Ta4PdCo2Se12 (C2/m, monoclinic), structure optimized with r2SCAN, axes chosen so that c > a > b by HSE06 + Boltzmann transport with a constant mean free path (remark: the same calculation in r2SCAN missed its lab check; without dispersion, so weakly bound layers or chains may lie too far apart; its Fermi surface is small, so slight doping could change this greatly; this method found a gap on its coarse mesh, which may be false; may not be converged; so anisotropic that a polycrystal's value can lie far from the mean; numerically unsure, as it hardly conducts in one direction) => apparent carrier density from the size of the mean Hall coefficient at 295 K 0.116 ×10²² cm⁻³
SnCuCa (Imm2, orthorhombic), structure optimized with r2SCAN, axes chosen so that b > c > a by HSE06 + Boltzmann transport with a constant mean free path (remark: the same calculation in r2SCAN missed its lab check; so anisotropic that a polycrystal's value can lie far from the mean) => apparent carrier density from the size of the mean Hall coefficient at 295 K 1.58 ×10²² cm⁻³, Hall mobility at 295 K per nm of mean free path 1.45 cm²/(V s)